Simulation summary

formula; symmetry; functional; result
CsGeF3; R3c, rhombohedral; SevenNet-0 (machine-learned potential); "shear modulus (Hill average) 6.07 GPa; Young's modulus (Hill average) 15.64 GPa; elastic constant C11 20.61 GPa; elastic constant C12 9.51 GPa; elastic constant C13 7.72 GPa; elastic constant C33 20.12 GPa"
MoWSe6; C2/m, monoclinic; PET-OMAD-S (machine-learned potential); "shear modulus (Hill average) 45.24 GPa; Young's modulus (Hill average) 113.0 GPa; highest zone-centre vibration of the computed cell 264.9 cm⁻¹; energy of mixing from WSe3 and MoSe3 in the Im-3 structure 0.362 meV/atom; Poisson's ratio (Hill average) 0.249; longitudinal speed of sound in a polycrystal 4.320 km/s"